Calculated properties

* CsRbLiInH₆ (P3m1), -1.6% biaxial strain in the (0001) plane: DFT (r2SCAN) E(ε) − E(0) 1.331 meV/atom, average in-plane stress (tensile positive) -0.808 GPa
* InGaZnO₄ (R3m), +1.5% uniaxial strain along [1-100], other dimensions held: PET-OMat-S (machine-learned potential) E(ε) − E(0) 1.917 meV/atom, uniaxial stress (+ tensile, − compressive) 3.338 GPa
* K₂NaLiZn₂Se₄ (C222): optB88-vdW V/N 24.8 Å³ per atom
* CrSi2-type TaGe₂: DFT (LDA) heat of formation -0.31 eV/atom
* Au₂WS₄ (I-42m): DFT (LDA) elastic stiffness constant C13 26.36 GPa, elastic stiffness constant C33 32.17 GPa, elastic stiffness constant C44 21.80 GPa, isotropic Poisson ratio (VRH) 0.255
* PbZn₃S₄ (I-42m): DFT-PBEsol bulk modulus 64 GPa
* Sc₂Ge (P-3m1): r²SCAN+D3(BJ) V/N 24.9 Å³ per atom
* ZrTi₃Te₈ (R-3m): r²SCAN+D3(BJ) heat of formation -0.86 eV/atom
* MoC (Cmcm), at 8 GPa: LDA (VWN) average DOS within approximately ±0.2 eV of the Fermi level 0.485 states/eV per atom, average v_F 5.917 10⁵ m/s
* InS (Fm-3m): PET-OMat-S (machine-learned potential) (remark: doubtful: it includes the strain energy of another functional's geometry) energy relative to the R-3m phase 126.0 meV/atom
* Co2Ni2GaHg3 (Fmmm): PBEsol+DMFT theoretical energy band gap 0.00 eV
* CsAgSnCl₆ (P312), +2.25% shear strain between [11-20] and [1-100]: GW (G0W0 from HSE06) theoretical energy band gap 4.91 eV